Simulation summary

DFT (r2SCAN) gives CsMoN2 (space group #57) an elongation of the equilibrium shape of 1.006, a flatness of the equilibrium shape of 1.02, a share of the equilibrium shape on its main form of face of 52 %, a mean surface energy of the equilibrium shape of 0.58 J/m², a formation energy of a 5 nm particle of -0.487 eV per atom and a sphericity of the equilibrium shape of 0.86.

r2SCAN+rVV10 gives In31S32Te16Ti (space group #1) a largest atomic moment of 0.74 μB, a magnetisation of 0.00 T and a lead of parallel spins over the best other order of -8 meV per magnetic atom.